## lone P ad-atom directly on NiAl(110), with no layer in between
RPBE results
remark: the same calculation in r2SCAN+rVV10 missed its lab check on barriers
hopping diffusion barrier in the easiest direction: 0.626 eV

## isolated cobalt adatom on the (110) surface of molybdenum subjected to 1.5% tensile biaxial strain
GGA-PBEsol results
remark: not checked against measurements; functionals disagree on its spin
hopping diffusion barrier in the easiest direction: 0.525 eV

## a single Mo adatom on W(110) with Sb in a quarter of its top layer
r2SCAN+rVV10 results
remark: not checked against measurements; the adatom is metastable, as it's lower once it enters or rearranges the surface; it may sink or react before it hops; a lower route may have been missed; the added element's arrangement is assumed
hopping diffusion barrier in the easiest direction: 1.108 eV

## isolated Cu adatom on 2 ML of pseudomorphic Co on Rh(111)
RPBE results
remark: not checked against measurements; the adatom is metastable, as it's lower once it enters or rearranges the surface; the added element's arrangement is assumed
hopping diffusion barrier in the easiest direction: 0.072 eV
barrier for exchange with a surface atom: 0.725 eV

## a single Cu adatom on Pt(111) with a quarter monolayer of N
r2SCAN+rVV10 results
remark: not checked against measurements; the program warned about an electronic state; the added element's arrangement is assumed
hopping diffusion barrier in the easiest direction: 0.322 eV

## single Cl adatom on the Ag(100) surface
RPBE results
remark: the same calculation in r2SCAN+rVV10 missed its lab check on barriers
hopping diffusion barrier in the easiest direction: 0.051 eV

## a single Al adatom on Cu(110) under 3% of biaxial compression
r2SCAN+rVV10 results
remark: not checked against measurements; the adatom is metastable, as it's lower once it enters or rearranges the surface
hopping diffusion barrier in the easiest direction: 0.148 eV
hopping diffusion barrier in the second easiest direction: 1.240 eV
barrier for exchange with a surface atom: 0.148 eV

## a single Si adatom on bare InAs(110)
HSE06//r2SCAN+rVV10 results
remark: the same calculation in r2SCAN+rVV10 missed its lab check on barriers; the adatom is metastable, as it's lower once it enters or rearranges the surface
hopping diffusion barrier in the easiest direction: 0.592 eV
hopping diffusion barrier in the second easiest direction: 1.070 eV

## single Bi adatom on the Hf(0001) surface
r2SCAN+rVV10 results
remark: this method missed its lab check on barriers; the slab's magnetism may be an artefact
hopping diffusion barrier in the easiest direction: 0.121 eV

## isolated molybdenum adatom on the (111) surface of gold subjected to 1.5% tensile biaxial strain
GGA-PBEsol results
remark: not checked against measurements
hopping diffusion barrier in the easiest direction: 0.067 eV
barrier for exchange with a surface atom: 0.487 eV

## a single C adatom on monolayer MoTe2
HSE06//r2SCAN+rVV10 results
remark: the same calculation in r2SCAN+rVV10 missed its lab check on barriers; the adatom is metastable, as it's lower once it enters or rearranges the surface; it may sink or react before it hops; assumes that the spin changes freely along the path
hopping diffusion barrier in the easiest direction: 1.922 eV

## single V adatom on a WSe2 monolayer
r2SCAN+rVV10 results
remark: this method missed its lab check on barriers
hopping diffusion barrier in the easiest direction: 0.443 eV